DFT results

Task: estimate the r2SCAN result for Pt7Zr (Fm-3m) (-3% uniaxial strain parallel to [111]).
Answer: density of states within about 0.2 eV of the Fermi level 0.926 states/eV per atom, energy relative to the unstrained cell 11.62 meV/atom and uniaxial stress, positive in tension -7.993 GPa

Q: What does PBEsol give for Pb3HgS3Se (Pmmm)?
A: The density of states within about 0.2 eV of the Fermi level is 0.079 states/eV per atom.

Task: estimate the GFN1-xTB (tight binding) result for Zr3Se (Cmcm) (+4.5% uniaxial strain parallel to [010]).
Answer: density of states within about 0.2 eV of the Fermi level 3.430 states/eV per atom

Task: estimate the PBEsol result for Ni3PtCo2Fe4 (Amm2).
Answer: density of states within about 0.2 eV of the Fermi level 0.800 states/eV per atom, spin polarisation near the Fermi level -40.51 % and largest spin moment on one atom 2.715 μB